4H-carborundum [P6$_{3}$mc], complex formed by a C-on-Si antisite defect and a Si-on-C antisite defect, 4H polytype, charge +1, spin 1/2, on the hexagonal site of C and the quasi-cubic site of Si, about Cs symmetry, nucleus: Si with 1 C at 1.84 Å and 3 Si at 2.21 to 2.27 Å, part of the defect and with the most spin / r2SCAN on HSE06 geometries (remark: the isotropic part lacks core polarization) / isotropic ²⁹Si hyperfine coupling a -43.9 MHz / axial ²⁹Si hyperfine coupling b (A∥ = a + 2b) -41.3 MHz